fcc argon (space group Fm-3m), external pressure of 8 GPa; LDA; average volume per atom: 21.2 Å³/atom
CrTi5MoN7 (space group R3m), constrained to the CrTi5HfN7 lattice; HSE06; net magnetic moment μ: 0.17 Bohr magnetons per atom
BaRhIrSn2 (space group I-4m2), ε_biax = +1.2% in the (100) plane; mBEEF; calculated Eg: 0.00 eV
Mg7Se5Te2 (space group R3m); PET-OMAD-S (machine-learned potential); enthalpy of formation: -1.09 eV/atom
AlSH (space group P1), on the lattice of GaSH; GW (G0W0 from LDA); calculated Eg: 3.13 eV
C5H12O4 (space group I-4), at 6 GPa; HSE06+D3; calculated direct band gap: 7.219 eV; hole effective mass (harmonic mean over directions): 1.899 m_e
Sc4PSe3 (space group I4/mmm); LDA; DOS within ~0.2 eV of EF: 0.451 states/eV per atom
BaZnAsF (space group P4/nmm); r2SCAN; average volume per atom: 21.4 Å³/atom
Ag2SbAlTe4 (space group C2); PET-OMat-S (machine-learned potential); softest optical mode frequency at q = 0 (negative if unstable): 27.83 cm-1
Au2Al2GeO6 (space group C2/m); r2SCAN; calculated direct band gap: 1.134 eV
In2CO (space group R-3m), +1.6% (0001) biaxial strain, out-of-plane dimension fixed; r2SCAN; average distance from each atom to its closest neighbor: 2.260 Å; distance from indium to the closest atom in its first coordination shell: 2.188 Å; maximum first-shell bond length around indium: 2.528 Å
SnH2Br2 (space group C2/c); GW (G0W0 from HSE06); calculated Eg: 6.04 eV